Simulation summary

According to transition-state theory on optB88-vdW//r2SCAN+rVV10, the reaction O-H* + Ta(NMe2)5 → O-Ta(NMe2)4* + HNMe2 (Ta(NMe2)5 = pentakis(dimethylamido)tantalum) on model ruthenium native oxide, disordered RuO2 on Ru(0001), OH density 3.8 per nm² (1.57 nm² cell, gas at 10 Pa) (remark: r2SCAN+rVV10 missed its lab check on sticking probabilities; a structure isn't fully relaxed; its electronic state is in doubt; one patch of a glass that a learned potential made) has a log10(k_rev/s⁻¹) at 250 °C of 9.9 and a log10 of the reaction probability per impingement at T = 250 °C of 0.0.
According to r2SCAN+rVV10, the reaction [C4H9S]* + Y(MeCp)3 → MeCp* + [C4H9S]Y(MeCp)2 (Y(MeCp)3 = tris(methylcyclopentadienyl)yttrium) at a full inhibitor layer of butanethiol (bound by BuSH → C4H9S* + ½ H2; 5.6 per nm²) on clean TiN (100) facet (1.78 nm² cell) (remark: not checked against measurements; an inhibitor lifts off the surface, over an unknown barrier; from a constrained structure, not a true saddle; its electronic state is in doubt; the reference layer relaxed to a lower form) has a surface reaction barrier starting from the adsorbed state of 5.00 eV.
At the r2SCAN+rVV10 level, the reaction O-H* + HfCp(NMe2)3 → O-Hf(C5H5)(NMe2)2* + HNMe2 (HfCp(NMe2)3 = (cyclopentadienyl)tris(dimethylamido)hafnium) on amorphous InGaZnO4 with 6.9 OH/nm² (1.16 nm² cell) (remark: not checked against measurements; one patch of a glass that a learned potential made; the slab has a lower form) shows a ΔEr for forming the adsorbed products from the non-interacting reactants of -2.35 eV, an overall reaction energy, separated reactants to separated products of -1.77 eV and a desorption energy of the gaseous by-product of 0.58 eV.
According to rev-vdW-DF2//r2SCAN+rVV10, the reaction Ru(tmm)(CO)3 → Ru(tmm)(CO)2* + CO (Ru(tmm)(CO)3 = tricarbonyl(trimethylenemethane)ruthenium) at a full inhibitor layer of 3-hexyne (bound by hexyne + H* → C6H11*; 2.7 per nm²), less one molecule per cell, on amorphous MoO3 with 4.1 OH per nm² (a model of molybdenum's native oxide) (1.46 nm² cell) (remark: not checked against measurements; an unconfirmed saddle; one patch of a glass that a learned potential made) has a ΔETS = ETS(with inhibitor) − ETS(without inhibitor), best site on each surface of 0.52 eV.
According to transition-state theory on rev-vdW-DF2//r2SCAN+rVV10, the reaction MoO2Cl2 → MoO2Cl* + Cl* (with one of the surface's O pulled off it and onto the Mo in the product's settled form) on a-HfO2 (F coverage: 6.7 nm⁻²) (1.19 nm² cell, gas at 10 Pa) (remark: this method missed its lab check on sticking probabilities; one patch of a glass that a learned potential made; the slab has a lower form) has a log10(k_rev/s⁻¹) at 250 °C of 2.5.
According to r2SCAN+rVV10, the reaction Si(OH)(OtBu)3 → Si(OtBu)3* + OH* (Si(OH)(OtBu)3 = tris(tert-butoxy)(hydroxy)silane) on bare (111) face of copper (1.48 nm² cell) has a dTS(Si–O) of the bond cleaved in the reaction of 1.89 angstrom and a lower bound on the imaginary frequency of the transition state of 43 cm⁻¹.
At the transition-state theory on r2SCAN+rVV10 level, the reaction Ge-H* + MoF6 → Ge-F* + MoHF5 on Ge(100)-(2×1) with two H per dimer, one on each dimer atom (1.28 nm² cell, gas at 10 Pa) (remark: not checked against measurements) shows an Arrhenius activation energy for desorption of the gaseous product at 250 °C of 0.73 eV, a log₁₀ of the Arrhenius prefactor for desorption of the gaseous reaction product, in s⁻¹, at 250 °C of 17.4 and a common logarithm of k_des in s⁻¹ for the volatile product at 250 °C of 10.4.
According to transition-state theory on r2SCAN+rVV10, tricarbonyl(trimethylenemethane)ruthenium adsorbed on a full inhibitor layer of butylphosphonic acid (bound by BuPO3H2 → PC4H10O3* + ½ H2; 4.8 per nm²), less one molecule per cell, on bare (111) face of platinum (1.67 nm² cell, gas at 10 Pa) (remark: not checked against measurements; the reference layer relaxed to a lower form; with estimated vibrations) has a log₁₀ of the equilibrium fractional surface coverage of the undissociated molecule at 250 °C, reactions excluded of -7.1.
According to r2SCAN+rVV10, bis(ethylcyclopentadienyl)ruthenium adsorbed on bare Ir(111) (1.02 nm² cell) (remark: crowded by its periodic images; the adsorbed molecule has a nearly broken bond) has an E_ads of the molecule (negative = bound) of -2.97 eV.
At the r2SCAN+rVV10 level, H2 adsorbed on Cu2O(100) with 5.6 bridging OH per nm² (a model of copper's native oxide), carrying the product of O-H* + Mo(NtBu)2(NMe2)2 → O-Mo(NtBu)2(NMe2)* + HNMe2 (1.43 nm² cell) shows a minimum H(molecule)–Cu(surface) distance of 2.91 angstrom and a Bader charge of the adsorbate of -0.01 e.
According to rev-vdW-DF2//r2SCAN+rVV10, the reaction MoO2Cl2 → MoO2Cl* + Cl* at a full inhibitor layer of butanethiol (bound by BuSH → C4H9S* + ½ H2; 5.0 per nm²) on Mo(110) with a (2×1) overlayer of 0.5 ML O in threefold hollow sites (1.82 nm² cell) (remark: not checked against measurements; from a constrained structure, not a true saddle; the inhibitors move aside, over an unknown barrier; the top may be a constrained point on the way into the layer) has an ETS − E(separated reactants) of 0.53 eV and a ΔETS = ETS(with inhibitor) − ETS(without inhibitor), best site on each surface of 2.23 eV.
According to rev-vdW-DF2//r2SCAN+rVV10, H2 adsorbed on Si(100)-(2×1), with one H on each dimer atom, carrying the product of Si-H* + Ru(cymene)(chd) → Si-Ru(cymene)(chd·H)* (1.18 nm² cell) (remark: not checked against measurements; the precursor's own reaction is doubtful) has an E_ads of the molecule (negative = bound) of -0.08 eV.
According to transition-state theory on rev-vdW-DF2//r2SCAN+rVV10, the reaction O-H* + MoCl5 → O-MoCl4* + HCl at a full inhibitor layer of ethanol (bound by EtOH + OH* → C2H5O* + H2O; 3.4 per nm²) on amorphous WO3 with an OH density of 4.1 nm⁻², as a model of native W oxide (1.46 nm² cell, gas at 10 Pa) (remark: not checked against measurements; a surface atom is drawn up, over an unknown barrier; from a constrained structure, not a true saddle; one patch of a glass that a learned potential made; the products lie above the transition state; with estimated vibrations) has an Arrhenius activation energy of the surface reaction starting from the adsorbed state at 400 °C of 0.37 eV, a log10 of the forward rate constant from the adsorbed state (s⁻¹) at 400 °C of 10.4 and a log10 of the reaction probability per impingement at T = 400 °C of -1.6.
According to transition-state theory on rev-vdW-DF2//r2SCAN+rVV10, the reaction C4H7O* + H2 → butanal + H* at a full inhibitor layer of butanal (bound by butanal → C4H7O* + ½ H2; 6.1 per nm²) on bare (0001) face of cobalt (1.47 nm² cell, gas at 10 Pa) (remark: r2SCAN+rVV10 missed its lab check on layers' densities and losses; a higher saddle may lie on the way; an upper limit; the reference surface relaxed to a lower form; the surface rearranged as it relaxed) has a log10 of net reaction events per site per second at 150 °C, disregarding competing reactions of 1.1, a log10 of net reaction events per site per second at 250 °C, disregarding competing reactions of 1.4, a log10 of net reaction events per site per second at 350 °C, disregarding competing reactions of 1.5 and a log10 of net reaction events per site per second at 450 °C, disregarding competing reactions of 1.6.
At the transition-state theory on r2SCAN+rVV10 level, the reaction Ru(chd)(CO)2* + H2 → Ru(chd)(CO)(H2)* + CO on amorphous Ta2O5 with 4.7 OH/nm² after Ru(chd)(CO)3 → Ru(chd)(CO)2* + CO (1.27 nm² cell, gas at 10 Pa) (remark: not checked against measurements; one patch of a glass that a learned potential made; the ligand could probably leave far faster unaided; the precursor's own reaction is doubtful; the slab has a lower form; with estimated vibrations) shows a log10 of net reaction events per site per second at 150 °C, disregarding competing reactions of -17.0, a log10 of net reaction events per site per second at 250 °C, disregarding competing reactions of -13.0, a log10 of net reaction events per site per second at 350 °C, disregarding competing reactions of -10.3 and a log10 of net reaction events per site per second at 450 °C, disregarding competing reactions of -8.3.
At the transition-state theory on rev-vdW-DF2//r2SCAN+rVV10 level, the reaction O-H* + MoO2(acac)2 → O-MoO2(acac)* + Hacac (MoO2(acac)2 = bis(acetylacetonato)dioxomolybdenum) at a full inhibitor layer of (dimethylamino)trimethylsilane (bound by SiMe3(NMe2) + H* → SiC3H9* + C2H7N; 2.7 per nm²), less one molecule per cell, on amorphous Al2O3 with 7.2 OH/nm² (1.11 nm² cell, gas at 10 Pa) (remark: not checked against measurements; crowded by its periodic images; one patch of a glass that a learned potential made; the slab has a lower form; with estimated vibrations) shows a log10 of net reaction events per site per second at 150 °C, disregarding competing reactions of 0.2, a log10 of net reaction events per site per second at 250 °C, disregarding competing reactions of -0.6 and a log10 of net reaction events per site per second at 350 °C, disregarding competing reactions of -1.1.
At the optB88-vdW//r2SCAN+rVV10 level, the reaction C2H5S* → C2H4 + SH* at a full inhibitor layer of diethyl disulfide (bound by Et2S2 → 2 C2H5S*; 2.7 per nm²) on bare (110) face of tungsten (1.48 nm² cell) (remark: r2SCAN+rVV10 missed its lab check on layers' densities and losses; the product isn't quite the equation's) shows an energy change of reaction, with the products still adsorbed of 1.24 eV and an energy change of reaction, with the gaseous product released from the surface of 1.04 eV.
According to rev-vdW-DF2//r2SCAN+rVV10, the reaction Mo(PhEt)(PhEt·H)* + H2 → MoH(PhEt)* + PhEt·H2 on methylated amorphous SiO2 (a model of SiOCH), with 2.8 Si-CH3 and 1.4 OH per nm², carrying the product of O-H* + Mo(PhEt)2 → O-Mo(PhEt)(PhEt·H)* (1.45 nm² cell) (remark: not checked against measurements; a lower path may exist; one patch of a glass that a learned potential made; the precursor's own reaction is doubtful; the slab may have a lower form) has a surface reaction barrier starting from the adsorbed state of 0.92 eV and an ETS − E(separated reactants) of 0.84 eV.
At the transition-state theory on optB88-vdW//r2SCAN+rVV10 level, the reaction [C4H11O3Si]H* + Hf(NMe2)4 → [C4H11O3Si]Hf(NMe2)3* + HNMe2 (Hf(NMe2)4 = tetrakis(dimethylamido)hafnium) at a full inhibitor layer of butyltrihydroxysilane (bound by Si(nBu)(OH)3 → SiC4H11O3* + ½ H2; 5.1 per nm²) on bare (0001) face of ruthenium (1.57 nm² cell, gas at 10 Pa) (remark: not checked against measurements; a product has no bond to the surface, and might desorb; an unconfirmed saddle; with estimated vibrations) shows a log10(k_rev/s⁻¹) at 250 °C of 7.0.
According to transition-state theory on optB88-vdW//r2SCAN+rVV10, MoO2Cl2 adsorbed on a full inhibitor layer of bis(dimethylamino)dimethylsilane (bound by SiMe2(NMe2)2 → SiC4H12N* + C2H6N*; 1.3 per nm²), less one molecule per cell, on bare C54 TiSi2(001) surface (1.57 nm² cell, gas at 10 Pa) (remark: not checked against measurements; its electronic state is in doubt; the slab has a lower form; with estimated vibrations) has a log₁₀ of the equilibrium fractional surface coverage of the undissociated molecule at 400 °C, reactions excluded of 0.0.
At the transition-state theory on optB88-vdW//r2SCAN+rVV10 (no better than guessing on published processes) level, the initial uptake of tricarbonyl(trimethylenemethane)ruthenium with no inhibitor on bare tetragonal W2N(001), of the β-Mo2N type versus amorphous SiO2 with 4.1 OH per nm² (precursor at 10 Pa) (remark: r2SCAN+rVV10 missed its lab check on sticking probabilities; first steps on ideal surfaces, not a film's selectivity; one patch of a glass that a learned potential made; the reference surface relaxed to a lower form; the slab has a lower form; this approach missed its lab check on selectivity; uptake on W2N(001) may be too high) shows a decades of uptake selectivity, W2N(001) over SiO2, at 150 °C of 4.6.
At the transition-state theory on r2SCAN+rVV10 level, the reaction Ru(dmpd)* + H2 → RuH* + Hdmpd on amorphous Si3N4 with 4.3 NH2 and 4.3 NH per nm², carrying the product of N-H* + Ru(dmpd)2 → N-Ru(dmpd)* + Hdmpd (1.16 nm² cell, gas at 10 Pa) (remark: not checked against measurements; its edge-sharing tetrahedra may be unusually reactive; one patch of a glass that a learned potential made; the precursor's own reaction is doubtful; the slab has a lower form) shows an Arrhenius activation energy for desorption of the gaseous product at 250 °C of 2.20 eV, a log₁₀ of the Arrhenius prefactor for desorption of the gaseous reaction product, in s⁻¹, at 250 °C of 20.0 and a common logarithm of k_des in s⁻¹ for the volatile product at 250 °C of -1.2.
According to transition-state theory on r2SCAN+rVV10 (no better than guessing on published processes), the initial uptake of tricarbonyl(2,3-dimethylbutadiene)ruthenium with no inhibitor on bare cubic TaN(100), distorted versus methylated amorphous SiO2 (a model of SiOCH), with 2.8 Si-CH3 and 1.4 OH per nm² (precursor at 10 Pa) (remark: this method missed its lab check on sticking probabilities; first steps on ideal surfaces, not a film's selectivity; one patch of a glass that a learned potential made; the slab may have a lower form; this approach missed its lab check on selectivity; uptake on SiOCH may be too low; uptake on TaN(100) may be too high) has a decades of uptake selectivity, TaN(100) over SiOCH, at 150 °C of 13.3.
At the r2SCAN+rVV10 level, the reaction Ge-H* + Ru(dmbd)(CO)3 → Ge-Ru(CO)3(dmbd·H)* (Ru(dmbd)(CO)3 = tricarbonyl(2,3-dimethylbutadiene)ruthenium) on Si0.5Ge0.5(100)-2×1 surface with one hydrogen atom bonded to each end of every dimer (1.22 nm² cell) (remark: this method missed its lab check on barriers; one random arrangement of the alloy; the saddle may be that of another motion) shows a surface reaction barrier starting from the adsorbed state of 1.39 eV and an ETS − E(separated reactants) of 0.82 eV.
At the transition-state theory on r2SCAN+rVV10 level, the reaction [C5H14NSi]* + Ru(tmm)(CO)3 → [C5H14NSi]Ru(tmm)(CO)2* + CO (Ru(tmm)(CO)3 = tricarbonyl(trimethylenemethane)ruthenium) at a full inhibitor layer of (dimethylamino)trimethylsilane (bound by SiMe3(NMe2) → SiC5H14N* + H*; 2.7 per nm²), less one molecule per cell, on CoSi2(111) terminating in a Si-Co-Si sandwich layer, without adsorbates (1.10 nm² cell, gas at 10 Pa) (remark: not checked against measurements; from a constrained structure, not a true saddle; the final products' energy is unknown; with estimated vibrations) shows a log10 of net reaction events per site per second at 150 °C, disregarding competing reactions of -29.9, a log10 of net reaction events per site per second at 250 °C, disregarding competing reactions of -24.8 and a log10 of net reaction events per site per second at 350 °C, disregarding competing reactions of -21.2.
According to r2SCAN+rVV10, (cyclopentadienyl)tris(dimethylamido)hafnium adsorbed on clean NiAl (110) facet (0.92 nm² cell) (remark: crowded by its periodic images) has a minimum N(molecule)–Al(surface) distance of 2.00 angstrom, a minimum Hf(molecule)–Ni(surface) distance of 3.01 angstrom, a minimum Hf(molecule)–Al(surface) distance of 3.26 angstrom, a maximum Hf-N bond elongation upon adsorption of 17 % and a Bader charge of the adsorbate of -0.50 e.